{"formula": "α-Al2O3", "sg": "R-3c", "case": "F on O's site next to Zn on Al's site, charge 0", "xc": "DFT (r2SCAN)", "Bader charge of O (one atom 3.0 Å from the defect's centre) [e]": -1.59, "Bader charge of O (mean over 2 atoms 3.2 Å from the defect's centre) [e]": -1.68, "Bader charge of O (mean over 2 atoms 3.6 Å from the defect's centre) [e]": -1.68, "Bader charge of O (one atom 3.8 Å from the defect's centre) [e]": -1.68, "Bader charge of O (one atom 4.6 Å from the defect's centre) [e]": -1.68, "Bader charge of O (one atom 5.1 Å from the defect's centre) [e]": -1.68}